DFT results

Compound & System & Theory & Remark & Lowest principal static permittivity & Middle principal static permittivity & Highest principal static permittivity \\
\hline
Ga/F co-doped SrZrO3 perovskite (1 Ga replacing Zr and 1 F replacing O per 8 f.u.) & lowest-energy configuration found, zero stress, space group P1, pseudocubic axes a ≤ b ≤ c, single-domain response at 0 K and constant strain & PBEsol & the same calculation in r2SCAN+rVV10 missed its lab check; the cell is polar, so this may be a frozen ferroelectric's response & 28.6 & 31.1 & 41.1 \\
rutile TiO2 with 1 Ga for Ti and 1 Cl for O in 16 formula units & lowest arrangement found, stress-free, space group Cm, the ideal rutile cell's axes a ≤ b, single domain at 0 K and fixed strain & PBEsol & the same calculation in r2SCAN+rVV10 missed its lab check; the rutile cell can't hold a distortion that may lower it; the cell is polar, so this may be a frozen ferroelectric's response; undoped rutile TiO2 comes out much too soft & 40.0 & 167 & 264 \\
rock-salt MgO with 1 B and 1 Li on Mg sites in a 16-formula-unit supercell & lowest-energy ordering found, stress-free Cm structure, pseudocubic setting with a ≤ b ≤ c, clamped single-domain response at 0 K & PBEsol & the same calculation in r2SCAN+rVV10 missed its lab check; r2SCAN+rVV10 misses the rise in permittivity seen in real (Be,Mg)O films & 9.80 & 10.3 & 10.9 \\
rutile TiO2 supercell (16 formula units) with 1 Pb and 2 Ta substituting for Ti atoms & energetically most favorable arrangement found, no external stress, P1 space group, axes of the rutile parent cell with a ≤ b, single-domain fixed-cell response at 0 K & LDA & the same calculation in r2SCAN+rVV10 missed its lab check; the rutile cell can't hold a distortion that may lower it; the cell is polar, so this may be a frozen ferroelectric's response; the gap is narrow, which makes responses unsure; undoped rutile TiO2 comes out much too soft & 185 & 376 & 467 \\
perovskite KTaO3 & (110) film at 0% biaxial strain, space group Pm-3m, pseudocubic axes a ≤ b, single domain at 0 K and fixed strain & r2SCAN+rVV10 with PBEsol's Born charges and ε∞ & this method missed its lab check; the soft mode is very sensitive to the pseudopotentials & 218 & 218 & 225 \\
Bi/Sc co-doped CaTiO3 perovskite (1 Bi replacing Ca and 1 Sc replacing Ti per 8 f.u.) & monodomain at 0 K and constant strain, one unstressed quasi-random configuration, SG P1, pseudocubic lattice parameters a ≤ b ≤ c & PBEsol & the same calculation in r2SCAN+rVV10 missed its lab check; the perovskite cell's tilts and polarity may come from its cation order; functionals disagree on how polar it is; the cell is polar, so this may be a frozen ferroelectric's response; r2SCAN+rVV10 overestimates undoped CaTiO3's permittivity & 94.5 & 126 & 144 \\
Cd-alloyed BaTiO3 perovskite with 1 Cd on the Ba sublattice per 8 formula units & stress-free, space group Cm, pseudocubic axes a ≤ b ≤ c, single domain at 0 K and fixed strain & r2SCAN+rVV10 with PBEsol's Born charges and ε∞ & this method missed its lab check; functionals disagree over twofold along one direction; functionals give different space groups; the cell is polar, so this may be a frozen ferroelectric's response & 23.5 & 207 & 244 \\